Computed values

* Zr6CBr12 (space group R-3): r²SCAN+rVV10 shifted to the HSE06 gap theoretical E_onset − Eg 0.10 eV, direct optical absorption onset E_onset at 10 μm⁻¹ 1.40 eV, α at 589 nm (direct transitions only) 0.18 per μm, ideal solar cell efficiency for a 0.5 μm thick absorber with direct absorption only 23.1 %